r2SCAN gives Sn2Sr6N in P-3m1 a field gradient Vzz (Sr) of -6.21 ×10²¹ V/m², a field gradient's asymmetry (Sr) of 0.48, a quadrupole coupling size (Sr) of 45.8 MHz, a highest NQR line (Sr) of 7.50 MHz, a field gradient Vzz (Sn) of 1.62 ×10²¹ V/m² and a field gradient's asymmetry (Sn) of 0.00.
r²SCAN+U+rVV10 gives WSe6ICl6 in P-1 an energy above hull of 0.0 meV/atom and a density of 4.26 g/cm³.
r2SCAN gives Pt3HfY2Si4 in P-4m2 a resistivity times mean free path along worst axis of 88.0 ×10⁻¹⁶ Ω m².
r2SCAN predicts that Ga23O27N5 in P1 has an electron effective mass of 0.26 electron masses.